DFT results

Crystal  Case  Functional  Remark  Ru 3d5/2 XPS peak position on a Fermi-referenced binding-energy scale calibrated with one measured line [eV]  Ru 3d5/2 relative binding energy (substrate line set to zero) [eV]
adsorbate-free Ru(0001)  surface Ru atom (bonded to 9 Ru, and to Ti and I of the adsorbate; level with the adsorbate-free surface's top heavy atom; one of 3 alike) beside reacted TiI4 (split into I3Ti (on Ru) and I (on Ru)), coverage 0.99 per nm²  RPBE ΔSCF on r2SCAN+rVV10 geometries  its lab check passed, but had no case like this; other products may be lower  279.70  -0.29